First-principles data

With r2SCAN on HSE06 geometries, we obtain for In on Si's site next to S on Si's site in diamond cubic Si [Fd-3m] (charge 0, spin 1/2, about C3v symmetry, nucleus: In with 3 Si at 2.52 Å and 1 S at 2.69 Å, part of the defect, 3.99 Å from the atom with the most spin) (remark: probably depends on the cell's size; the isotropic part lacks core polarization; in a test radical the isotropic part was over 25% off the all-electron value) an isotropic ¹¹⁵In hyperfine coupling a of 22.3 MHz and an axial ¹¹⁵In hyperfine coupling b (A∥ = a + 2b) of 4.91 MHz.
With HSE06, we obtain for a substitutional Ga impurity at the P site (Ga$_{P}$) in zinc-blende InP [F$\bar{4}$3m, no. 216] (charge 0, spin 1, about C3v symmetry, nucleus: In with 1 Ga at 2.54 Å and 3 P at 2.57 Å, 2.54 Å from the atom with the most spin) (remark: the ground state is unsure; the isotropic part lacks core polarization) an isotropic ¹¹⁵In hyperfine coupling a of -125 MHz and an axial ¹¹⁵In hyperfine coupling b (A∥ = a + 2b) of -1.74 MHz.